First-principles data

* BiNa₂Rb (110) surface [#225], 8.5 Å thick film: HSE06 average nearest-neighbor distance ⟨dNN⟩ 3.335 Å, vertical distance between the film's topmost and bottommost nuclei 5.997 Å, min. internuclear distance 3.170 Å
* Sc₂Se₂Te (100) surface [#71], 5.9 Å thick film: HSE06 average nearest-neighbor distance ⟨dNN⟩ 2.657 Å, vertical distance between the film's topmost and bottommost nuclei 4.248 Å, min. internuclear distance 2.531 Å
* FrInO2 [I-42d], (110) surface, 20.2 Å film: HSE06 average nearest-neighbor distance ⟨dNN⟩ 2.278 Å, vertical distance between the film's topmost and bottommost nuclei 18.99 Å, min. internuclear distance 1.930 Å
* SnCdPbTe₃ (010) surface [#44], 6.3 Å thick film: r²SCAN average nearest-neighbor distance ⟨dNN⟩ 2.924 Å, vertical distance between the film's topmost and bottommost nuclei 4.037 Å, min. internuclear distance 2.878 Å
* Y3Ag2Al [P-3m1], (10-10) surface, 17.5 Å film: r²SCAN average nearest-neighbor distance ⟨dNN⟩ 3.023 Å, vertical distance between the film's topmost and bottommost nuclei 16.05 Å, min. internuclear distance 2.886 Å
* NiMnGe (001) surface [#62], 3.5 Å thick film: PBEsol average nearest-neighbor distance ⟨dNN⟩ 2.401 Å, vertical distance between the film's topmost and bottommost nuclei 2.396 Å, min. internuclear distance 2.321 Å
* V3Fe2 [P4/mmm], (110) surface, 4.1 Å film: PBEsol average nearest-neighbor distance ⟨dNN⟩ 2.286 Å, vertical distance between the film's topmost and bottommost nuclei 2.029 Å, min. internuclear distance 2.250 Å
* MnYCsBr₆ (112̄0) surface [#149], 10.5 Å thick film: HSE06 average nearest-neighbor distance ⟨dNN⟩ 2.753 Å, vertical distance between the film's topmost and bottommost nuclei 10.85 Å, min. internuclear distance 2.450 Å